DFT results

## amorphous SiO2 surface with 4.1 OH groups per square nanometer, reaction (O)2SiHCl* + H2O → (O)2SiH(OH)* + HCl (co-reactant's ligand exchange; following O-H* + SiHCl3 → O-SiHCl2* + HCl and then O-H* + O-SiHCl2* → (O)2SiHCl* + HCl; the grafted Si is bonded to two O of the surface), 1.45 nm² cell
transition-state theory on rev-vdW-DF2//r2SCAN+rVV10 results
remark: r2SCAN+rVV10 missed its lab check on barriers; one patch of a glass that a learned potential made; the saddle may be that of another motion
log10 reaction rate (s⁻¹ per free site, from the gas, 1 Torr, 100 °C): -3.7
log10 reaction rate (s⁻¹ per free site, from the gas, 1 Torr, 200 °C): -2.8
log10 reaction rate (s⁻¹ per free site, from the gas, 1 Torr, 300 °C): -2.2
log10 reaction rate (s⁻¹ per free site, from the gas, 1 Torr, 400 °C): -1.7
log10 k for the surface reaction of the adsorbed reactant (k in s⁻¹, 100 °C): -0.4
log10 k for the surface reaction of the adsorbed reactant (k in s⁻¹, 200 °C): 1.8